Calculated properties

UNi4Al (F-43m) by DFT (r2SCAN) => Fermi-level DOS projected onto U 6d orbitals (per eV per U atom) 0.23, Fermi-level DOS projected onto U 5f orbitals (per eV per U atom) 0.88, Fermi-level DOS projected onto Ni 3d orbitals (per eV per Ni atom) 0.38, Fermi-level DOS projected onto Al 3p orbitals (per eV per Al atom) 0.33
AlEu$_3$MnS$_7$ (P6$_3$) by DFT (r2SCAN) => Fermi-level DOS projected onto Eu 5d orbitals (per eV per Eu atom) 0.078, Fermi-level DOS projected onto Eu 4f orbitals (per eV per Eu atom) 3.09, Fermi-level DOS projected onto Mn 3d orbitals (per eV per Mn atom) 0.43, Fermi-level DOS projected onto Al 3p orbitals (per eV per Al atom) 0.012, Fermi-level DOS projected onto S 3p orbitals (per eV per S atom) 0.27
F$_8$RhTl$_2$ (C2/m) by DFT (r2SCAN) => Fermi-level DOS projected onto Tl 6s orbitals (per eV per Tl atom) 0.53, Fermi-level DOS projected onto Tl 6p orbitals (per eV per Tl atom) 0.035, Fermi-level DOS projected onto Rh 4d orbitals (per eV per Rh atom) 0.38, Fermi-level DOS projected onto F 2p orbitals (per eV per F atom) 0.090
V3AuC (Pm-3m) by DFT (r2SCAN) => Fermi-level DOS projected onto V 3d orbitals (per eV per V atom) 0.46, Fermi-level DOS projected onto Au 5d orbitals (per eV per Au atom) 0.063, Fermi-level DOS projected onto C 2p orbitals (per eV per C atom) 0.017
Hf$_4$Ru$_5$Y (P4/mmm) by DFT (r2SCAN) => Fermi-level DOS projected onto Y 4d orbitals (per eV per Y atom) 0.21, Fermi-level DOS projected onto Hf 5d orbitals (per eV per Hf atom) 0.14, Fermi-level DOS projected onto Ru 4d orbitals (per eV per Ru atom) 0.17
As$_2$U (P4/nmm) by DFT (r2SCAN) => Fermi-level DOS projected onto U 6d orbitals (per eV per U atom) 0.10, Fermi-level DOS projected onto U 5f orbitals (per eV per U atom) 0.91, Fermi-level DOS projected onto As 4s orbitals (per eV per As atom) 0.017, Fermi-level DOS projected onto As 4p orbitals (per eV per As atom) 0.15
SrMg5Ir2 (Immm) by DFT (r2SCAN) => Fermi-level DOS projected onto Sr 4d orbitals (per eV per Sr atom) 0.44, Fermi-level DOS projected onto Ir 5d orbitals (per eV per Ir atom) 0.33
GeNi$_8$Si$_7$ (P-1) by DFT (r2SCAN) => Fermi-level DOS projected onto Ni 3d orbitals (per eV per Ni atom) 0.27, Fermi-level DOS projected onto Ge 4s orbitals (per eV per Ge atom) 0.057, Fermi-level DOS projected onto Ge 4p orbitals (per eV per Ge atom) 0.19, Fermi-level DOS projected onto Si 3p orbitals (per eV per Si atom) 0.18